First-principles data

Formula	Theory	Remark	Result
O2 on Ir(111) covered by a single atomic layer of Rh (no coadsorbates)	BEEF-vdW (Quantum ESPRESSO, free layers: 2, k points: 12, layers: 4)	may be unconverged	Φ before O2 adsorption 5.29 eV
Bi hopping along Si³⁺-O-Si⁴⁺ at a Si(110)/SiO2 interface, model C (across 5: Si-O-Si 132°)	r²SCAN (CP2K, relaxed, force limit: 0.5, mesh: 1, spin orbit: False)	-	reaction energy of the hop 0.08 eV
boron jump along Si(1+)-Si(3+)-O in model A of the SiO2/Si(001) interface with a net charge of +1 (entry 6: Si-Si distance 2.38 Å, Si-O-Si angle 134°)	HSE06 hybrid DFT	-	defect formation energy relative to the atom in c-Si and an equally charged host 1.94 eV; reaction energy of the hop 0.170 eV; E_m 1.01 eV
+3%-strained Cu/Rh/Ru(0001) surface (one Cu layer) with adsorbed oxygen	the mean of r²SCAN and BEEF-vdW	-	O adsorption energy at 1/4 ML coverage -1.84 eV; differential E_ad of O (θ from 1/4 to 1/2 ML) -0.96 eV; differential E_ad of O (θ from 1/2 to 1 ML) 0.33 eV; energy to exchange the top two layers with adsorbed oxygen 0.26 eV per atom
a-Ti0.50Si0.50/Si interface model 20 with Sb_Si in plane 1 (site 1, 4 Si in the first shell)	HSE06 + SOC	-	ΔE_seg (bulk reference) -0.73 eV; electron injection barrier shift -0.230 eV
Ru(20-21) GB with O_i at site 1	LDA (CP2K, on a learned potential's structure, grid ry: 600, mesh ang: 28, transmission mesh ang: 130)	-	area-specific resistance (ASR) 0.793 fΩ m²
As substituting for Si in atomic layer 1 of the interface between amorphous Ti0.50Si0.50 and Si (site 3, coordinated by 6 Ti and 2 Si, sample 11)	r²SCAN (our DFT code, on VASP's structure)	-	ΔE_seg (bulk reference) -0.92 eV; electron injection barrier shift 0.001 eV
Ga_Ge at film site 15 of the a-Ti0.50(Si,Ge)0.50/Si0.5Ge0.5 contact (wide sample 4, neighbors: 5 Ti, 2 Ge, 2 Si)	a tunnelling model on HSE06 + SOC	-	log₁₀(ρ_c in Ω·cm²) -8.79
Ru (10-11) GB decorated with C on the dilated substitutional site	r2SCAN meta-GGA	-	volume expansion per unit boundary area 0.644 angstrom; area-specific resistance (ASR) 0.837 fΩ m²
elementary oxygen diffusion step along O–Si(IV)–O around site 50 (129° and 134° Si–O–Si bridges) in amorphous SiO2 sample B	HSE06 hybrid DFT	-	E_m 1.41 eV
Σ = 17 (410) CSL boundary in copper whose large-volume site is occupied by a substitutional oxygen impurity	r²SCAN (VASP, on a learned potential's structure, cutoff ev: 450, mesh ang: 32)	-	ΔE_seg per defect -0.95 eV
oxygen on a monolayer of Ti on Cr on Ti(0001)	the mean of r²SCAN and BEEF-vdW	a layer is far from its own lattice; unreliable for Cr and the heavier lanthanides	O adsorption energy at 1/4 ML coverage -5.89 eV; energy to exchange the top two layers with adsorbed oxygen 0.62 eV per atom